Ta₃Fe₂Ru in P4/mmm, tetragonal
functional: r²SCAN
ε1 at 633 nm: 6.3
Im(ε) at 633 nm: 27

HfP₂ (hafnium diphosphide) in P4/nmm, tetragonal
functional: r²SCAN
ε1 at 633 nm: 16
Im(ε) at 633 nm: 23

SmPtP in P6̄m2, hexagonal
functional: r²SCAN
ε1 at 633 nm: 2.6
Im(ε) at 633 nm: 13

CuZn₂SnSe₄ in I4̄2m, tetragonal
functional: r2SCAN+rVV10
ε1 at 633 nm: 5.6
Im(ε) at 633 nm: 5.4

Sc4GaSiN2 in P-6m2
functional: r²SCAN
ε1 at 633 nm: -1.1
Im(ε) at 633 nm: 12

Ba2Pd6SiAs in R-3m
functional: r²SCAN
ε1 at 633 nm: 5.7
Im(ε) at 633 nm: 15

Sc₃Pd₄Zn in R3̄m, rhombohedral
functional: r²SCAN
ε1 at 633 nm: -4.0
Im(ε) at 633 nm: 5.8

HfPtGa in P6̄2c, hexagonal
functional: r²SCAN
ε1 at 633 nm: 14
Im(ε) at 633 nm: 25

LaRuRhP₂ in I4̄m2, tetragonal
functional: r²SCAN
ε1 at 633 nm: 4.2
Im(ε) at 633 nm: 17

NdNiGa2 in Cmmm
functional: r²SCAN
ε1 at 633 nm: -2.5
Im(ε) at 633 nm: 13

ErCoIn₅ in P4/mmm, tetragonal
functional: r²SCAN
ε1 at 633 nm: 10
Im(ε) at 633 nm: 36

Ni₉Cu₂Zn in P4/mmm, tetragonal
functional: r²SCAN
ε1 at 633 nm: -11
Im(ε) at 633 nm: 17

Rh₂CdGa in P4/mmm, tetragonal
functional: r²SCAN
ε1 at 633 nm: -0.85
Im(ε) at 633 nm: 19

Sc₂Cu₆Al in P3̄m1, trigonal
functional: r²SCAN
ε1 at 633 nm: -12
Im(ε) at 633 nm: 11

YRuSn₂ in Cmcm, orthorhombic
functional: r²SCAN
ε1 at 633 nm: 6.0
Im(ε) at 633 nm: 17

Cu₂Au₂Sn in P4/mbm, tetragonal
functional: r²SCAN
ε1 at 633 nm: -19
Im(ε) at 633 nm: 19

Y₂PtIn₈ in P4/mmm, tetragonal
functional: r²SCAN
ε1 at 633 nm: -7.8
Im(ε) at 633 nm: 28

Hf₂Ir₃Si in R3̄m, rhombohedral
functional: r²SCAN
ε1 at 633 nm: -0.54
Im(ε) at 633 nm: 19

Mn₂NiSi in I4̄m2, tetragonal
functional: r²SCAN
ε1 at 633 nm: 3.7
Im(ε) at 633 nm: 22

Y₃InC₃ in Pmma, orthorhombic
functional: r²SCAN
ε1 at 633 nm: 2.9
Im(ε) at 633 nm: 9.7

Nb₃Si₂ in P4/mbm, tetragonal
functional: r²SCAN
ε1 at 633 nm: -0.01
Im(ε) at 633 nm: 22

Zn₂Ga₄Al₃ in P3m1, trigonal
functional: r²SCAN
ε1 at 633 nm: -59
Im(ε) at 633 nm: 12

BaBi2CuS4 in Cmcm
functional: r2SCAN+rVV10
ε1 at 633 nm: 17
Im(ε) at 633 nm: 6.8

Sc₃Mg₃CuGe₂ in P6̄2m, hexagonal
functional: r²SCAN
ε1 at 633 nm: 2.7
Im(ε) at 633 nm: 30

Ca₄Pd₂N in I4/mmm, tetragonal
functional: r²SCAN
ε1 at 633 nm: -2.1
Im(ε) at 633 nm: 21

La2Ni2Pd5In in P4/mbm
functional: r²SCAN
ε1 at 633 nm: -1.4
Im(ε) at 633 nm: 23

Ca₄Pt₂Zn₃ in C2/m, monoclinic
functional: r²SCAN
ε1 at 633 nm: -9.0
Im(ε) at 633 nm: 13

Y₂Rh₃Ge in R3̄m, rhombohedral
functional: r²SCAN
ε1 at 633 nm: -1.3
Im(ε) at 633 nm: 25

CaIrP in P213
functional: r²SCAN
ε1 at 633 nm: 7.3
Im(ε) at 633 nm: 17

BaCa2YAu4 in R-3m
functional: r²SCAN
ε1 at 633 nm: -3.9
Im(ε) at 633 nm: 8.0

Cu₃Pt₃Te₈ in R3̄m, rhombohedral
functional: r2SCAN+rVV10
ε1 at 633 nm: 2.3
Im(ε) at 633 nm: 17

Pt₈Ge in I4/mmm, tetragonal
functional: r²SCAN
ε1 at 633 nm: -11
Im(ε) at 633 nm: 26